Computed values

| formula | symmetry | system | functional | result |
|---|---|---|---|---|
| SiTe | Cmc21 | temperature: 300, mass of: Si, mass: 72.6 | Boltzmann equation in r²SCAN+D4, with Si's mass set to 72.6 | mean lattice thermal conductivity at 300 K by the Boltzmann equation in r2SCAN, with one element's mass changed 8.82 W/(m K); lattice thermal conductivity in its best direction at 300 K by the Boltzmann equation in r2SCAN, with one element's mass changed 12.65 W/(m K); lattice thermal conductivity in its worst direction at 300 K by the Boltzmann equation in r2SCAN, with one element's mass changed 1.20 W/(m K); ratio of the best direction's lattice thermal conductivity to the worst's at 300 K by the Boltzmann equation in r2SCAN, with one element's mass changed 10.56; mean lattice thermal conductivity with one isotope of each element at 300 K by the Boltzmann equation in r2SCAN, with one element's mass changed 9.06 W/(m K); mean width of the phonons, as a share of their frequency, at 300 K by the Boltzmann equation in r2SCAN, with one element's mass changed 0.81 % |
| Zr2CuSb3 | P21/m | (001) slab | r²SCAN+rVV10 | surface energy 0.73 J/m² |